| Compound | Space group | Case | Theory | Remark | Result |
|---|---|---|---|---|---|
| ScBiIn2O6 | P-6m2, No. 187 | - | DFT-PBEsol | - | calculated band gap 1.1 eV |
| InB4NP4 | R3m, No. 160 | - | MS2 | doubtful: it includes the strain energy of another functional's geometry | energy of formation -0.2 eV/atom |
| NaHSe | P4/nmm, No. 129 | - | rev-vdW-DF2 | - | mean electron mass 0.32 m_e |
| La3Cu3Bi4 | I-43d, No. 220 | +1% [110] uniaxial strain | DFT-PBEsol | - | volume 25 Å³/atom |
| Ti2Mn2Rh2AlGe | P-4m2, No. 115 | - | DFT-r2SCAN | - | energy of formation -0.6 eV/atom |
| TiWRu3Co3 | P-4m2, No. 115 | - | MACE-MPA-0 (machine-learned potential) | without LO-TO splitting | top optical phonon 220 cm-1 |
| Ir8Ni | I4/mmm, No. 139 | - | DFT-PBEsol | - | volume 14 Å³/atom |
| Rb8SeSTe2 | P2/m, No. 10 | - | r2SCAN50 | - | calculated band gap 4.6 eV |